Calculated properties

1. quartz (silica) (space group P3$_2$21, trigonal), Ir atom occupying a Si lattice site, charge +2, spin 1/2, about C2 symmetry, nucleus: Ir with 4 O at 1.77 to 1.80 Å, part of the defect and with the most spin: PBEsol on HSE06 geometries integrated spin magnetization in the atom's Voronoi volume 0.432 electrons
2. amorphous InGaZnO4 of low density (4.75 g/cm³), Zn atom (bonded to 4 O at 1.82 to 2.04 Å), defect-free, quenched sample 5: HSE06 on r²SCAN geometries (remark: such values missed their lab check; a learned potential made the glass) ⁶⁷Zn quadrupole coupling constant (C_Q) -30.9 MHz
3. Si$_2$H$_6$(ad) → 2 SiH$_3$(ad) on Mo(110) ((CH$_3$)$_3$CN precoverage: 2.9 nm⁻²), cell cross-section 1.75 nm^2: RPBE//rev-vdW-DF2 (remark: it may split as it lands; the path may rise further; only an estimate, as no saddle converged; the reactant is unbound in this method, so this means little) E$_a$ from the adsorbed reactant 0.82 eV
4. clean Si(001)-2×1, with its top three layers of Ge, reaction AsH3(g) → AsH2* + H* (dissociative adsorption) at the two atoms of one dimer (bare Ge and bare Ge), 2.36 nm² cell: rev-vdW-DF2//r²SCAN+rVV10 (remark: r2SCAN+rVV10 missed its lab check on barriers) activation energy with respect to the adsorbed reactant 0.79 eV, TS energy vs. separated reactants 0.17 eV, E$_a$,rev 1.53 eV
5. oxygen vacancy near the a-HfO$_2$/a-InGaZnO$_4$ interface, 6.3 Å into the amorphous InGaZnO4 from interface 1, total charge +1, reaction: H in the O vacancy → the vacancy + H on a nearby anion: r²SCAN + transition-state theory with a kT/h prefactor (remark: one path at one site in one model; not checked against measurements) log10 of the zero-point-energy-corrected forward reaction frequency in Hz (s⁻¹) at 125 °C -3.3, log10 of the zero-point-energy-corrected forward reaction frequency in Hz (s⁻¹) at 400 °C 3.6, log10 of the ZPE-corrected reverse rate constant in s⁻¹ at 125 °C -4.4, log10 of the ZPE-corrected reverse rate constant in s⁻¹ at 400 °C 2.9
6. zirconium (space group P6$_3$/mmc, hexagonal), Si impurity: DFT (r2SCAN) (remark: this method missed its lab check) equilibrium interstitial diffusion activation energy Q, measured from its lowest-energy site 1.79 eV
7. gas-phase reaction Sc(N(CH3)2)3 → Sc(CH3NCH2)(N(CH3)2) + HN(CH3)2: RPBE//PBE0-D3(BJ) (remark: the same calculation in ωB97M-V missed its lab check on main-group barriers; the saddle lies below the separated products) enthalpy of activation at 298 K for a single step 142.5 kJ mol⁻¹
8. bare Cu(111), reaction [C2H5O]* + Hf(NEtMe)4 → NEtMe* + [C2H5O]Hf(NEtMe)3 (Hf(NEtMe)4 = tetrakis(ethylmethylamido)hafnium) at a full inhibitor layer of ethanol (bound by EtOH → C2H5O* + ½ H2; 4.7 per nm²), 1.48 nm² cell, gas at 10 Pa: transition-state theory on r²SCAN+rVV10 (remark: not checked against measurements; from a constrained structure, not a true saddle; with estimated vibrations) Arrhenius parameter E$_a$ for the rate constant from the adsorbed state at 250 °C 1.20 eV, log10(ν / s⁻¹) of the reaction out of the adsorbed state at 250 °C 12.4, log10(k/s⁻¹) from the adsorbed state at 250 °C 0.8, log10 of the reaction probability at 250 °C -13.7
9. Ru(0001) with a quarter monolayer of atomic oxygen adsorbed at hcp hollows in a (2×2) arrangement, S atom (bonded to H and C, and to Ru of the surface; donating an H bond to O) of intact adsorbed MeSH, surface coverage 0.99 nm⁻²: r²SCAN ΔSCF on r²SCAN+rVV10 geometries (remark: not checked against measurements) core-level S 2p3/2 binding-energy shift (relative to S bonded to H and C in gaseous MeSH, after adding the adsorbate-free surface's work function) -0.81 eV, initial-state part of the S 2p3/2 shift (relative to S bonded to H and C in gaseous MeSH, after adding the adsorbate-free surface's work function) 2.26 eV, final-state (screening) part of the S 2p3/2 shift (relative to S bonded to H and C in gaseous MeSH, after adding the adsorbate-free surface's work function) -3.07 eV
10. monoclinic hafnium oxide (space group P2$_1$/c, monoclinic), Mo atom occupying a Hf lattice site, charge 0, spin 1, about C1 symmetry, nucleus: O with 1 Mo at 2.01 Å and 2 Hf at 2.06 to 2.15 Å, 2.01 Å from the atom with the most spin: PBEsol on HSE06 geometries ¹⁷O isotropic hyperfine coupling constant -0.39 MHz, ¹⁷O dipolar hyperfine coupling T (A∥ = a$_{iso}$ + 2T) -2.61 MHz, quadrupolar coupling constant χ of oxygen-17 -2.14 MHz, integrated spin magnetization in the atom's Voronoi volume 0.059 electrons
11. Ce-doped antipolar orthorhombic Pbca Hf$_{0.5}$Zr$_{0.5}$O$_2$ with 6.25% of the cation sites occupied by Ce, epitaxial constraint: polar phase (111), biaxial strain +3%, orientation of lowest energy for this phase, 1 SQS, Hf$_{15}$Zr$_{15}$Ce$_2$O$_{64}$: r²SCAN+rVV10 effective CN of Ce 6.8, mean bond distance of Ce to its bonded neighbours 2.294 Å, effective CN of Hf 6.8, mean bond distance of Hf to its bonded neighbours 2.157 Å, effective CN of Zr 6.7, mean bond distance of Zr to its bonded neighbours 2.170 Å
12. gas-phase dissociative ionization e⁻ + BH2(OSiMe3) → BH(OSiMe3) + H⁺ + 2 e⁻: B2GP-PLYP-D3(BJ)//ωB97X-D3(BJ) (remark: not checked against measurements) E$_{th}$ (thermochemical, 0 K) 17.85 eV